First-principles data

HISS gives interstitial H in loosely packed, low-density amorphous InGaZnO₄ (5.53 g/cm³) (mean over samples) (remark: a learned potential made the glass; the activation energy is too high, to judge by measurements) a percolation threshold energy for long-range hopping above the most stable site, charge state +1 of 1.52 eV.